Within PET-OMat-S (machine-learned potential), cubic V4Co3Ru (space group Im-3m) is found to have a mixing enthalpy with respect to Pm-3m VRu and Pm-3m VCo of 12.80 meV atom⁻¹.